Relaxed structures from a DFT study of the etch step (*Si)(*SiH)Si(OH)2 + H2O(g) + H2O(g) → (*Si)Si(OH)3 + *SiH2 + H2O(g) (H2O breaking the Si-Si chain bond, with a second H2O as the proton's relay; once the site has reacted with 1 H2O) on Si(110), with one H on each top Si atom

They can include metastable forms, forms that only their symmetry keeps from distorting, and reference structures, such as a clean host or a free molecule. Many lattices were held, and may come from another functional. Learned potentials proposed many of the starting structures, and made any amorphous part.

A slab (28 H, 3 O and 60 Si atoms), relaxed in r2SCAN+rVV10 with the first 24 atoms held:
91
Lattice="11.531 0 0 0 10.8715 0 0 0 27.5" pbc="T T F"
H 0 0.874 6
H 3.844 0.874 6
H 7.687 0.874 6
H 1.922 3.203 6
H 5.766 3.203 6
H 9.609 3.203 6
H 0 6.309 6
H 3.844 6.309 6
H 7.687 6.309 6
H 1.922 8.639 6
H 5.766 8.639 6
H 9.609 8.639 6
Si 0 0 7.214
Si 3.844 0 7.214
Si 7.687 0 7.214
Si 1.922 4.077 7.214
Si 5.766 4.077 7.214
Si 9.609 4.077 7.214
Si 0 5.436 7.214
Si 3.844 5.436 7.214
Si 7.687 5.436 7.214
Si 1.922 9.513 7.214
Si 5.766 9.513 7.214
Si 9.609 9.513 7.214
Si 3.861 1.373 9.118
Si 7.674 1.367 9.13
Si 11.52 1.392 9.098
Si 1.932 2.711 9.111
Si 9.588 2.72 9.118
Si 3.862 6.782 9.124
Si 7.675 6.771 9.147
Si 11.529 6.79 9.113
Si 1.928 8.143 9.111
Si 9.602 8.141 9.117
Si 5.773 8.153 9.125
Si 5.767 2.747 9.206
Si 3.858 0.011 11.023
Si 7.697 0.015 11.049
Si 11.518 0.057 11.007
Si 1.938 4.061 11.022
Si 3.854 5.422 11.044
Si 11.524 5.377 10.984
Si 5.781 9.529 11.031
Si 9.623 9.544 10.997
Si 1.901 9.587 10.958
Si 9.589 4.048 11.051
Si 7.675 5.41 11.085
Si 5.764 4.037 11.249
Si 11.53 6.773 12.831
Si 3.766 6.918 12.831
Si 1.837 8.185 12.79
Si 0.005 1.391 12.949
Si 7.703 6.833 12.943
Si 9.64 8.142 12.857
Si 5.755 8.164 12.93
Si 3.83 1.306 12.985
Si 7.716 1.294 13.032
Si 1.945 2.72 12.952
Si 9.598 2.731 13.007
Si 5.777 2.61 13.269
H 5.072 4.914 14.314
Si 3.819 5.594 14.708
Si 1.993 4.152 14.805
Si 0.086 5.483 14.761
Si 1.808 9.386 14.76
Si 9.693 9.426 14.792
Si 3.721 10.67 14.783
Si -0.001 10.854 14.813
Si 9.704 4.166 14.873
Si 5.746 9.463 14.884
Si 7.754 10.69 14.874
Si 8.023 5.795 15.016
H 6.716 5.395 15.573
Si 5.914 2.834 15.713
H 3.984 6.409 15.938
H 8.534 6.848 15.936
H 1.789 8.483 15.949
H 3.409 0.594 16.027
H 0.087 6.377 15.96
H 9.821 8.589 16.017
H 0.019 0.797 16.067
H 1.983 3.338 16.058
H 9.929 3.361 16.106
H 5.723 8.548 16.065
H 7.966 0.556 16.153
O 7.45 3.123 16.207
O 4.878 3.891 16.434
H 4.736 1.084 16.488
O 5.654 1.396 16.461
H 7.901 2.314 16.483
H 4.765 3.731 17.378
